First-principles data

CsGaBr₄ (Pnma)
functional: GW (G0W0 from r2SCAN)
calculated band gap: 6.37 eV

Sb₆Se₄Te₅ (C2/m), atomically thin sheet, layer count 2
functional: TASK
calculated band gap: 0.57 eV

Sr₂CaAu (Pnma)
functional: DFT-PBEsol
calculated band gap: 0.00 eV

Ga3Al2As2Sb3 (I-4m2)
functional: PBEsol+D3(BJ)
calculated band gap: 0.26 eV

ordered Hf₀.₆Zr₀.₄C (I4/mmm), (110) surface, film 6.9 angstroms in thickness
functional: DFT-HSE06
calculated band gap: 0.00 eV

Mg₄PdZn₂, (0001)-oriented film, thickness ≈ 7 Å, indices referred to the ordered cell
functional: DFT-HSE06
calculated band gap: 0.00 eV

Nb₅Mn₄Ru (P4/mmm), (110) surface, film 8.6 angstroms in thickness
functional: DFT-r2SCAN
calculated band gap: 0.00 eV

RhCo₃ (P6₃/mmc), (0001) surface, film 6.1 angstroms in thickness
functional: DFT-PBEsol
calculated band gap: 0.00 eV

ScRuPtSn (I4̄m2)
functional: DFT-HSE06
calculated band gap: 0.00 eV

SrPdAl₃, (100)-oriented film, thickness ~13 Å, Mg replacing the outermost Al atoms
functional: HISS
calculated band gap: 0.00 eV

Ba3Ag5 (Cmcm), (010) surface, 11.6 Å film
functional: DFT-HSE06
calculated band gap: 0.00 eV

CaAuBiSe₃ (P2₁/m), (010) surface, film 6.0 angstroms in thickness
functional: HSEsol
calculated band gap: 2.51 eV

Fe3Co2Pt4 (C2/m), (100) surface, 7.9 Å film
functional: DFT-PBEsol
calculated band gap: 0.00 eV

SrNi₂Si (Pmmn)
functional: DFT-HSE06
calculated band gap: 0.00 eV

Bi3SbS2Se2Te2 (Pm)
functional: GW (G0W0 from r2SCAN)
calculated band gap: 0.72 eV

Be₃ZnCd₂Se₃Te₃ (P31m), (101̄0) surface, film 12.2 angstroms in thickness
functional: DFT-HSE06
calculated band gap: 2.68 eV